DFT results

* surface-bound Ti(CH3) on silicon-terminated C54-TiSi2(111): rev-vdW-DF2 shortest bond from adsorbate Ti to surface Si 2.59 Å, shortest bond from adsorbate Ti to surface Ti 2.67 Å, Ti-C bond length within the adsorbate 2.08 Å, C-H bond length within the adsorbate 1.10 Å